Simulation summary

When Mg6Pt2Ag (space group P-3m1) is calculated with MACE-MPA-0 (machine-learned potential), the shear modulus (Hill average) is 20.14 GPa, the Young's modulus (Hill average) is 55.17 GPa, the elastic constant C11 is 118.4 GPa, the elastic constant C12 is 66.43 GPa, the elastic constant C13 is 35.24 GPa and the elastic constant C33 is 125.4 GPa. We ran PET-OMat-S (machine-learned potential) on SnZnMn6 (space group P-6m2, #187) (remark: not the ground state) and found that its shear modulus (Hill average) is 44.10 GPa, its Young's modulus (Hill average) is 114.9 GPa, its elastic constant C11 is 152.6 GPa, its elastic constant C12 is 97.69 GPa, its elastic constant C13 is 49.05 GPa and its elastic constant C33 is 177.7 GPa. We ran MACE-MPA-0 (machine-learned potential) on cubic perovskite ZnCsF3 and found that its shear modulus (Hill average) is 30.41 GPa, its Young's modulus (Hill average) is 78.09 GPa, its highest zone-centre vibration of the computed cell is 371.6 cm⁻¹, its Poisson's ratio (Hill average) is 0.284, its longitudinal speed of sound in a polycrystal is 4.335 km/s and its transverse speed of sound in a polycrystal is 2.382 km/s. When YbI2 (space group Pnma) (on the lattice of EuI2) is calculated with DFT-PBEsol, the shear modulus (Hill average) is 7.72 GPa, the Young's modulus (Hill average) is 17.78 GPa, the Poisson's ratio (Hill average) is 0.152, the longitudinal speed of sound in a polycrystal is 1.767 km/s, the transverse speed of sound in a polycrystal is 1.132 km/s and the elastic Debye temperature is 109.0 K. We ran PET-OMat-S (machine-learned potential) on V2Co2O7 (space group C2/c, #15) and found that its shear modulus (Hill average) is 31.84 GPa, its Young's modulus (Hill average) is 84.27 GPa, its Poisson's ratio (Hill average) is 0.323, its longitudinal speed of sound in a polycrystal is 5.809 km/s, its transverse speed of sound in a polycrystal is 2.969 km/s and its elastic Debye temperature is 412.2 K. When Fe7Ni (space group I4/mmm) is calculated with SevenNet-0 (machine-learned potential), the shear modulus (Hill average) is 49.32 GPa, the Young's modulus (Hill average) is 127.8 GPa, the elastic constant C11 is 221.9 GPa, the elastic constant C12 is 7.66 GPa, the elastic constant C13 is 92.16 GPa and the elastic constant C33 is 116.8 GPa. When Al2Pt2Lu (space group P4/nmm, #129) is calculated with SevenNet-0 (machine-learned potential), the shear modulus (Hill average) is 11.31 GPa, the Young's modulus (Hill average) is 32.91 GPa, the elastic constant C11 is 124.9 GPa, the elastic constant C12 is 120.5 GPa, the elastic constant C13 is 115.3 GPa and the elastic constant C33 is 153.9 GPa. We ran DFT-r2SCAN on Co2Ir3 (space group Cmmm, #65) (remark: doubtful) and found that its shear modulus (Hill average) is 157.8 GPa, its Young's modulus (Hill average) is 402.0 GPa, its Poisson's ratio (Hill average) is 0.274, its longitudinal speed of sound in a polycrystal is 5.344 km/s, its transverse speed of sound in a polycrystal is 2.981 km/s and its elastic Debye temperature is 420.3 K. We ran PET-OMat-S (machine-learned potential) on AuZrMg (space group P4/nmm, #129) and found that its shear modulus (Hill average) is 30.00 GPa, its Young's modulus (Hill average) is 78.01 GPa, its elastic constant C11 is 109.7 GPa, its elastic constant C12 is 45.33 GPa, its elastic constant C13 is 57.65 GPa and its elastic constant C33 is 64.82 GPa. We ran PET-OMat-S (machine-learned potential) on Al2InAsSb2 (space group Cm, #8) and found that its shear modulus (Hill average) is 26.28 GPa, its Young's modulus (Hill average) is 66.84 GPa, its Poisson's ratio (Hill average) is 0.272, its Vickers hardness (empirical estimate) is 3.968 GPa, its longitudinal speed of sound in a polycrystal is 4.296 km/s and its transverse speed of sound in a polycrystal is 2.405 km/s. When UCuAs2 (space group P4/nmm) is calculated with SevenNet-0 (machine-learned potential), the shear modulus (Hill average) is 27.20 GPa, the Young's modulus (Hill average) is 75.24 GPa, the elastic constant C11 is 154.6 GPa, the elastic constant C12 is 107.0 GPa, the elastic constant C13 is 82.07 GPa and the elastic constant C33 is 127.3 GPa. When TiCrV2 (space group P4/mmm, #123) is calculated with PET-OMat-S (machine-learned potential), the shear modulus (Hill average) is 18.63 GPa, the Young's modulus (Hill average) is 53.75 GPa, the elastic constant C11 is 187.3 GPa, the elastic constant C12 is 157.4 GPa, the elastic constant C13 is 127.3 GPa and the elastic constant C33 is 207.1 GPa.